1. bare Rh(111), ordered monolayer of the carboxylic acid C12H25NO2 (R-COOH → RCOO* + ½ H2, R = 11-aminoundecyl), 4.6 molecules per nm², 2 per cell: BEEF-vdW on rev-vdW-DF2 geometries (remark: this kind of calculation missed its lab check; such changes were mostly too negative) WF shift vs. uncoated substrate -2.07 eV